Within PBE+D3, the calcium cadmium oxide CaCd3O4 (Pm-3m) (remark: doubtful: it includes the strain energy of another functional's geometry) is found to have a ΔH_mix relative to CdO (Fm-3m) and CaO (Fm-3m) of -4.693 meV/atom.